{"formula": "4H-SiC", "sg": "P6₃mc, No. 186", "case": "(P_C–F_C) defect complex, 4H polytype, charge 0, on the C site with 4 Si at 1.89 Å, atom: P with 4 Si at 2.15 to 2.27 Å, part of the defect", "xc": "HSE06 ΔSCF on r²SCAN geometries", "remark": "such values missed their lab check, which had only other elements", "core-level P 2p binding-energy shift (relative to P on Si's site at charge +1) [eV]": -3.80}